Calculated properties

We ran BEEF-vdW on BaSeP2O8 in C2/m ((001)-plane biaxial strain: -1.5%) and found that its E_strain is 3.225 meV atom⁻¹ and its average in-plane stress (tensile positive) is -2.123 GPa.
We ran MACE-MPA-0+D3(BJ) (machine-learned potential) on Mg2Hg6S5Se3 in P3m1 ((11-20)-plane biaxial strain: +2.4%) and found that its E_strain is 6.269 meV atom⁻¹ and its average in-plane stress (tensile positive) is 1.644 GPa.
We ran DFT-LDA on TaCo in Pm-3m ((001)-plane biaxial strain: -1%) (remark: not the ground state; doubtful) and found that its E_strain is -1.278 meV atom⁻¹ and its average in-plane stress (tensile positive) is 1.325 GPa.
We ran Stillinger-Weber (force field) on Zn4HgSeTe4 in P1 ((001)-plane biaxial strain: +0.8%) and found that its E_strain is 0.905 meV atom⁻¹ and its average in-plane stress (tensile positive) is 0.640 GPa.
When MgZnSe2 in R3m ((10-10)-plane biaxial strain: +1.6%) is calculated with PET-MAD-S 1.6+D3(BJ) (machine-learned potential), the E_strain is 3.548 meV atom⁻¹ and the average in-plane stress (tensile positive) is 1.477 GPa.
We ran r2SCAN meta-GGA on LiAs3O8 in C2/m ((001)-plane biaxial strain: -3%) (remark: doubtful: two programs disagree under PBEsol) and found that its E_strain is 18.45 meV atom⁻¹.
We ran PET-MAD-S 1.6 (machine-learned potential) on Al3Sb2As in Cmcm (-1.2% strain applied along the [001] axis) and found that its E_strain is 0.804 meV atom⁻¹ and its uniaxial stress σ (positive in tension) is -0.948 GPa.
We ran GFN1-xTB (tight binding) on Ga5AlP2As4 in Pmm2 (shear strain of +1.8% between the [010] and [001] directions) and found that its E_strain is 0.784 meV atom⁻¹ and its σ_shear is 0.662 GPa.
When Ga2TeSe in P63mc ((0001)-plane biaxial strain: -1.6%) is calculated with r2SCAN+D3(BJ), the E_strain is 5.324 meV atom⁻¹ and the average in-plane stress (tensile positive) is -1.845 GPa.
When MgZnSSe in R3m ((10-10)-plane biaxial strain: -1%) is calculated with GGA-PBEsol, the E_strain is 1.446 meV atom⁻¹ and the average in-plane stress (tensile positive) is -0.966 GPa.
We ran MACE-MPA-0 (machine-learned potential) on stannite-type CuMn2InSe4 in I-42m (-0.5% uniaxial strain along [110]) and found that its E_strain is 0.080 meV atom⁻¹ and its uniaxial stress σ (positive in tension) is -0.199 GPa.
When Ag3AsO4 in R3c (+1% uniaxial strain along [11-20]) is calculated with HSE06 hybrid DFT (remark: doubtful), the E_strain is 0.143 meV atom⁻¹ and the uniaxial stress σ (positive in tension) is 0.488 GPa.
When wurtzite CdSe in P63mc (shear strain of +4.5% between the [11-20] and [0001] directions) is calculated with CHGNet 0.3.0 (machine-learned potential), the E_strain is 1.368 meV atom⁻¹ and the σ_shear is 0.272 GPa.
When KAlSe2 in I4/mcm (-1.2% biaxial strain in the (001) plane) is calculated with MACE-MPA-0 (machine-learned potential), the E_strain is 1.334 meV atom⁻¹ and the average in-plane stress (tensile positive) is -0.680 GPa.
When Cu3AgZn2Si2Te8 in C2 (-0.5% biaxial strain in the (010) plane) is calculated with PET-OMAD-S (machine-learned potential), the E_strain is 0.275 meV atom⁻¹ and the average in-plane stress (tensile positive) is -0.320 GPa.
We ran GGA-PBEsol on CuIn2Bi in R3m (+2.4% equibiaxial strain in (0001), other strain components zero) (remark: doubtful) and found that its E_strain is 9.974 meV atom⁻¹.
We ran rigid-ion Morse (force field) on Ba5SrTi4O14 in Amm2 (+1% uniaxial strain along [001]) and found that its E_strain is 0.570 meV atom⁻¹ and its uniaxial stress σ (positive in tension) is 1.282 GPa.
When Sn4HgSeTe4 in I4mm (shear strain of +3% between the [110] and [001] directions) is calculated with SevenNet-l3i5 (machine-learned potential), the E_strain is -0.705 meV atom⁻¹ and the σ_shear is 0.178 GPa.
We ran GGA-PBEsol on Sr3Ta2O8 in R-3m (+2% uniaxial deformation along [1-100], cell otherwise fixed) and found that its E_strain is 1.627 meV atom⁻¹ and its uniaxial stress σ (positive in tension) is 1.939 GPa.
When Zr2Pd2InP in I-42d ((100)-plane biaxial strain: +1.5%) is calculated with PET-MAD-S 1.6 (machine-learned potential), the E_strain is 3.862 meV atom⁻¹ and the average in-plane stress (tensile positive) is 2.105 GPa.
We ran TM on rutile MgF2 in P42/mnm (+1% biaxial strain in the (110) plane) and found that its E_strain is 1.136 meV atom⁻¹ and its average in-plane stress (tensile positive) is 2.579 GPa.
We ran GGA-PBEsol on CdZnO2 in P3m1 (-0.5% strain applied along the [1-100] axis) and found that its E_strain is 0.098 meV atom⁻¹ and its uniaxial stress σ (positive in tension) is -0.365 GPa.
When Ga2AlB2P5 in R3m (-1% strain applied along the [0001] axis) is calculated with PET-OMAD-S (machine-learned potential), the E_strain is 1.074 meV atom⁻¹ and the uniaxial stress σ (positive in tension) is -2.111 GPa.
When Co3Al2 in R-3m (+0.8% uniaxial strain along [0001]) is calculated with EAM (force field), the E_strain is 0.297 meV atom⁻¹ and the uniaxial stress σ (positive in tension) is 0.842 GPa.